Computed values

Crystal  Space group  System  Method  Remark  Conduction band minimum below the vacuum level [eV]
WMoS3Se  C2/m  sheet, 3 layers  HSEsol  doubtful  3.90
Mg2Cd3STe4  Cm  (010) surface plane, film thickness 4.5 Å  HISS+SOC  -  3.01
PbSnO3  R-3  (11-20) surface plane, film thickness 10.9 Å  r2SCAN  -  3.20
Al5PAsSb3  R3m  (11-20) surface plane, film thickness 8.4 Å  rVV10  -  4.23
Cs2OsO2Cl4  I4/mmm  (100) surface plane, film thickness 10.8 Å  HSE06  -  3.83
Sr2NH  R-3m  (11-20) surface, 13.2 Å film  HSE06  -  1.17
Ga2S2Te  Cc  (010) surface plane, film thickness 10.4 Å  PBEsol  -  4.48
La3ScO6  Amm2  (010) surface plane, film thickness 18.7 Å  r2SCAN  -  1.43
RbK2OsO4  I-4m2  (100) surface plane, film thickness 12.7 Å  r2SCAN  -  3.45
Ag2CdSiSe2Te2  Fmm2  (110) surface plane, film thickness 15.1 Å  PBEsol  -  4.39
NiS2  -  Pt substituting for Ni in a sheet, 1 in 8  HSE06  -  3.87
InSe2  C2/m  sheet, 1 layer  HSE06+D3  -  4.63
ScIn3S6  P21/m  (010) surface plane, film thickness 3.8 Å  r2SCAN  -  4.72
Na4BaAs2  R-3m  (10-11) surface plane, film thickness 12.8 Å  HSE06  -  1.77
Sn3GeSi2  Cm  (010) surface plane, H-terminated 8.5 Å slab  r2SCAN  -  3.39
K2BaCd2Te4  C2/m  (010) surface, 4.6 Å film  HSE06  -  2.38
YTaN2O  Pnma  (100) surface plane, film thickness 11.4 Å  r2SCAN  -  3.21
UCrO4  P21/c  (001) surface plane, film thickness 8.0 Å  HSE06  doubtful  2.55
rutile MgF2  P42/mnm  (001) surface plane, film thickness 13.8 Å  LDA  -  1.59
Ba2HgAsSb  P21/m  (010) surface plane, film thickness 14.1 Å  r2SCAN  -  2.87
LuOBr  R-3m  two-dimensional (2D) nanosheet, 2L  MS0  -  3.09
Hf3N4  C2/m  (001) surface plane, film thickness 16.2 Å  HSE06  -  3.81
SrAg5Se4  Immm  (100) surface plane, film thickness 8.4 Å  MVS  -  4.14
Lu2S2Te  Immm  (010) surface, 10.4 Å film  PBEsol  -  3.72
Ba5Se4Te  Immm  (100) surface plane, film thickness 9.4 Å  HSE06  -  1.83
ScTl5S4  C2/m  two-dimensional (2D) nanosheet, 1 layer thick  TASK  -  2.66
CsLiSnCl6  P312  (11-20) surface plane, film thickness 9.8 Å  HSE06  -  4.48
Sc2Se2Te  Immm  (100) surface plane, film thickness 7.8 Å  LDA  -  4.34
CaBi2F8  I4/mmm  (100) surface plane, film thickness 8.4 Å  r2SCAN  -  3.63
ScAgTe2  R3m  (11-20) surface, 6.3 Å film  HSE06  -  4.01
LaH2I  P-3m1  two-dimensional (2D) nanosheet, 2L  PBEsol+D3  -  3.79
pyrite-type GeN2  Pa-3  (001) surface plane, film thickness 4.7 Å  N12  -  3.65